DFT (r2SCAN) predicts that RaBa3N2F2 (space group No. 8) has a heat of formation of -1.9 eV/atom.

DFT (r2SCAN) gives MnGaAl2 (space group I4/mmm) a heat of formation of -0.2 eV/atom.